Calculated properties

Within r²SCAN+rVV10, InIBr (C2) is found to have a band centre from the valence band top (filled shells, Br 4p) of -2.57 eV.
Within r²SCAN+rVV10 shifted to the HSE06 gap, KEuHgBi (F-43m) is found to have a direct absorption at 589 nm of 46 per μm and an efficiency of an ideal solar cell 0.5 μm thick by direct absorption of 27.0 %.